crystal & symmetry & case & theory & result \\
\hline
tungsten (W) & Im3̄m, cubic & Be_W at the unstable stacking fault along the 1/2[111̄] slip path on (112) & DFT-r2SCAN & beryllium Bader net charge at the nearest site to the fault plane 1.19 e; nearest-neighbour distance of Be at the site closest to the fault plane 2.53 Å; Q_Bader(Be), far from the fault 1.03 e; nearest-neighbor distance of Be far from the fault 2.734 Å; relaxation volume Ω_rel in the bulk-like region distant from the fault -4.5 Å3 \\
zinc selenide (ZnSe) & F4̄3m, cubic & beryllium on a zinc site at a coherent twin boundary (CTB) on (111), ortho-twin, in the 0 charge state & DFT-r2SCAN & beryllium Bader net charge at the nearest site to the fault plane 1.64 e; nearest-neighbour distance of Be at the site closest to the fault plane 2.287 Å; Q_Bader(Be), far from the fault 1.64 e; nearest-neighbor distance of Be far from the fault 2.285 Å; relaxation volume Ω_rel in the bulk-like region distant from the fault -12.2 Å3 \\
aluminum phosphide (AlP) & F4̄3m, cubic & Al-site Be at the (111) ISF, net charge -1 e & r2SCAN (VASP) & beryllium Bader net charge at the nearest site to the fault plane 1.6 e; distance from Be on the site closest to the fault plane to its nearest P neighbor 2.234 Å; off-center displacement of Be at the site closest to the fault plane 0.01 Å; Q_Bader(Be), far from the fault 1.6 e; shortest Be–P bond length far from the fault 2.232 Å; Be off-site displacement (far from the fault plane) 0.00 Å \\
zinc oxide (ZnO) & P6₃mc, hexagonal & Be replacing Zn at the I_2 fault, (0001) plane,, net charge 0 e & DFT-r2SCAN & beryllium Bader net charge at the nearest site to the fault plane 1.77 e; nearest-neighbour distance of Be at the site closest to the fault plane 1.697 Å; Q_Bader(Be), far from the fault 1.77 e; nearest-neighbor distance of Be far from the fault 1.693 Å; relaxation volume Ω_rel in the bulk-like region distant from the fault -12.3 Å3 \\
aluminum (Al) & Fm3̄m, cubic & beryllium on an aluminum site at a coherent twin boundary (CTB) on (111) & r2SCAN (VASP) & beryllium Bader net charge at the nearest site to the fault plane 0.3 e; distance from Be on the site closest to the fault plane to its nearest Al neighbor 2.774 Å; off-center displacement of Be at the site closest to the fault plane 0.00 Å; Q_Bader(Be), far from the fault 0.4 e; shortest Be–Al bond length far from the fault 2.765 Å; Be off-site displacement (far from the fault plane) 0.00 Å \\
copper (Cu) & Fm3̄m, cubic & (111) cleavage through a layer of substitutional Be on Cu sites, Γ_Be = 4.52 nm⁻² (1 per 4 primitive 2D cells), cell charge q = 0, cut between atomic planes spaced by 2.06 Å, post-cleavage state with Be on the geometry-optimized surface & DFT-r2SCAN & partial charge on beryllium from Bader analysis 1.07 e; shortest Be-Cu interatomic distance 2.351 Å; Be height above the topmost host atom -0.15 Å \\
boron nitride (BN) & F4̄3m, cubic & beryllium on a boron site at a coherent twin boundary (CTB) on (111), ortho-twin, in the -1 charge state & DFT-r2SCAN & beryllium Bader net charge at the nearest site to the fault plane 1.70 e; nearest-neighbour distance of Be at the site closest to the fault plane 1.651 Å; Q_Bader(Be), far from the fault 1.70 e; nearest-neighbor distance of Be far from the fault 1.65 Å \\
indium phosphide (InP) & F4̄3m, cubic & beryllium on an indium site at an antiphase domain boundary lying on (110), with an in-plane translation away from the ideal structure, q = -1 & DFT-r2SCAN & beryllium Bader net charge at the nearest site to the fault plane 1.54 e; nearest-neighbour distance of Be at the site closest to the fault plane 2.208 Å; Q_Bader(Be), far from the fault 1.61 e; nearest-neighbor distance of Be far from the fault 2.257 Å \\
Ru & P63/mmc & Be on Ru's site at the coherent twin boundary on (10-11) & DFT-r2SCAN & Bader charge of Be on the tighter site in the fault plane 1.46 e; distance from Be to its nearest atom, on the tighter site in the fault plane 2.486 Å; Q_Bader(Be), far from the fault 1.41 e; nearest-neighbor distance of Be far from the fault 2.63 Å; relaxation volume Ω_rel in the bulk-like region distant from the fault -2.9 Å3 \\
tantalum (Ta) & Im3̄m, cubic & Be_Ta at the unstable stacking fault along the 1/2[11̄1] slip path on (110) & DFT-r2SCAN & beryllium Bader net charge at the nearest site to the fault plane 0.07 e; nearest-neighbour distance of Be at the site closest to the fault plane 2.645 Å; Q_Bader(Be), far from the fault 0.06 e; nearest-neighbor distance of Be far from the fault 2.804 Å; relaxation volume Ω_rel in the bulk-like region distant from the fault -6.6 Å3 \\
gallium nitride (GaN) & P6₃mc, hexagonal & Be_Ga at the ESF on the (0001) plane, net charge -1 e & DFT-r2SCAN & beryllium Bader net charge at the nearest site to the fault plane 1.73 e; nearest-neighbour distance of Be at the site closest to the fault plane 1.826 Å; Q_Bader(Be), far from the fault 1.74 e; nearest-neighbor distance of Be far from the fault 1.829 Å \\
gallium arsenide (GaAs) & F4̄3m, cubic & Be_Ga at the ESF on the (111) plane, net charge -1 e & r2SCAN (VASP) & beryllium Bader net charge at the nearest site to the fault plane 1.5 e; distance from Be on the site closest to the fault plane to its nearest As neighbor 2.295 Å; off-center displacement of Be at the site closest to the fault plane 0.00 Å; Q_Bader(Be), far from the fault 1.5 e; shortest Be–As bond length far from the fault 2.295 Å; Be off-site displacement (far from the fault plane) 0.00 Å \\